DFT results

compound & functional & remark & resistance-area product [fΩ m²] & average reflection probability R [%] & Landauer–Büttiker conductance per unit area [×10¹⁵ S/m²] \\
\hline
Σ59 (7-13)[11-2] symmetric tilt grain boundary in bcc W & r2SCAN + Landauer transport & this method missed its lab check; may not be converged & 1.29 & 52.7 & 0.4067 \\
(21-34) twin–matrix interface in TaN (structure type WC) & LDA + Landauer transport & the same calculation in r2SCAN missed its lab check on pure metals' clean boundaries; a lower structure may exist; sensitive to the cell, as the crystal has few channels; its magnetic state is unsure & 91.0 & 78.0 & 0.008571 \\